{"compound": "non-crystalline Si3N4 with 4.3 surface NH2 and 4.3 surface NH per square nanometer", "system": "reaction Mo(CO)6 → MoC6O6(NH2)* (in which the surface's Si-N bond parts, with what it took from the surface in brackets) at a full inhibitor layer of 1,2,4-triazole (bound by triazole + NH2* → C2H2N3* + NH3; 3.4 per nm²), less one molecule per cell,, 10 Pa gas pressure, 1.16 nm² cell", "method": "transition-state theory on ωB97M-V//r²SCAN+rVV10", "remark": "not checked against measurements; its edge-sharing tetrahedra may be unusually reactive; one patch of a glass that a learned potential made; the slab has a lower form; with estimated vibrations", "log10 of the rate constant from the adsorbed state in s⁻¹ at 250 °C": -9.3}
{"compound": "amorphous HfO2 with 6.7 OH/nm²", "system": "reaction [C5H7O2]* + Hf(MeCp)2Me(OMe) → Me* + [C5H7O2]Hf(MeCp)2(OMe)* (Hf(MeCp)2Me(OMe) = methoxo(methyl)bis(methylcyclopentadienyl)hafnium) at a full inhibitor layer of acetylacetone (enol) (bound by Hacac + OH* → C5H7O2* + H2O; 3.3 per nm²), less one molecule per cell,, 10 Pa gas pressure, 1.19 nm² cell", "method": "transition-state theory on optB88-vdW//r²SCAN+rVV10", "remark": "not checked against measurements; one patch of a glass that a learned potential made; with estimated vibrations", "log10 of the rate constant from the adsorbed state in s⁻¹ at 250 °C": -12.8}
{"compound": "amorphous Al2O3 with 7.2 OH/nm²", "system": "reaction Mo(PhEt)2 → Mo(PhEt)* + PhEt (Mo(PhEt)2 = bis(ethylbenzene)molybdenum), 10 Pa gas pressure, 2.22 nm² cell", "method": "transition-state theory on HSE06-D3(BJ)//r²SCAN+rVV10", "remark": "r2SCAN+rVV10 missed its lab check on sticking probabilities; a lower path may exist; one patch of a glass that a learned potential made; other bonds change too; the saddle may be that of another motion; the slab has a lower form; with estimated vibrations", "log10 of the rate constant from the adsorbed state in s⁻¹ at 250 °C": -8.3}
{"compound": "amorphous SiO2 with 4.1 OH per nm²", "system": "reaction [C11H19O2]* + HfCp(NMe2)3 → NMe2* + [C11H19O2]Hf(C5H5)(NMe2)2* (HfCp(NMe2)3 = (cyclopentadienyl)tris(dimethylamido)hafnium) at a full inhibitor layer of 2,2,6,6-tetramethyl-3,5-heptanedione (enol) (bound by Hthd + OH* → C11H19O2* + H2O; 1.4 per nm²), less one molecule per cell,, 1.45 nm² cell, gas at 10 Pa", "method": "transition-state theory on HSE06-D3(BJ)//r²SCAN+rVV10", "remark": "not checked against measurements; an unconfirmed saddle; one patch of a glass that a learned potential made; the slab has a lower form; with estimated vibrations", "log10 of the rate constant from the adsorbed state in s⁻¹ at 250 °C": -21.5}
{"compound": "clean ruthenium (0001) surface", "system": "reaction Hf(NMe2)4 → Hf(NMe2)3* + NMe2* (Hf(NMe2)4 = tetrakis(dimethylamido)hafnium) at a full inhibitor layer of 3-hexyne (bound by hexyne → C6H9* + ½ H2; 3.2 per nm²), 10 Pa gas pressure, 1.57 nm² cell", "method": "transition-state theory on optB88-vdW//r²SCAN+rVV10", "remark": "not checked against measurements; from a constrained structure, not a true saddle; with estimated vibrations", "log10 of the rate constant from the adsorbed state in s⁻¹ at 250 °C": -25.5}
{"compound": "clean tungsten (110) surface", "system": "reaction HfCp2Cl2 → C10H9Cl2Hf* + H* (by C-H scission; HfCp2Cl2 = dichlorobis(cyclopentadienyl)hafnium) at a full inhibitor layer of acetic acid (bound by AcOH → C2H3O2* + ½ H2; 7.4 per nm²), 10 Pa gas pressure, 1.48 nm² cell", "method": "transition-state theory on optB88-vdW//r²SCAN+rVV10", "remark": "not checked against measurements; from a constrained structure, not a true saddle; the inhibitors move aside, over an unknown barrier; with estimated vibrations", "log10 of the rate constant from the adsorbed state in s⁻¹ at 250 °C": -48.2}